Within r2SCAN+D3(BJ)-ATM, In4NPAs2 (Cm, monoclinic) (Cm site ordering, fraction of unlike pairs = 46%) is found to have an electronic density of states near the Fermi level (within about 0.4 eV) of 0.068 states/eV per atom.

alpha-CaH2 (ε_biax = -2.4% in the (010) plane, all other strains zero) was studied in DFT (PBE), where its avg. NN distance r_NN equals 2.254 angstrom, its min. Ca–1NN distance equals 2.208 angstrom and its longest center-to-vertex distance in the Ca coordination polyhedron equals 2.582 angstrom.

Within SevenNet-0 (machine-learned potential), Zr2LaNaO6 (Cm, monoclinic) is found to have a cell volume per atom of 14.6 Å^3/atom.

Within BLYP, γ-MoC is found to have a formation enthalpy of -0.22 eV/atom. In the lab, it shows a formation enthalpy of -8.4 kJ/mol (simple hexagonal, 298 K).

FeMnCdPb (P4mm) (at 6 GPa) was studied in DFT (PBEsol), where its lattice parameter along the a axis equals 3.330 angstrom, its cell parameter along the c axis equals 5.883 angstrom, its mass per unit volume equals 10.96 g/cm^3, its avg. NN distance r_NN equals 2.758 angstrom, its min. Pb–1NN distance equals 2.767 angstrom and its longest center-to-vertex distance in the Pb coordination polyhedron equals 3.330 angstrom.

Within DFT (PBEsol), CoPtOSe (R3m, rhombohedral) (+0.8% (0001) biaxial strain) is found to have a cell volume per atom of 13.6 Å^3/atom.

Within DFT (PBEsol), Sn8AuPd (C222, orthorhombic) (remark: doubtful: it includes the strain energy of another functional's geometry) is found to have a formation enthalpy of -0.21 eV/atom.

Ru2SrBaO6 (Amm2, orthorhombic) (+2.4% (001) biaxial strain) was studied in DFT (PBEsol), where its cell volume per atom equals 12.7 Å^3/atom.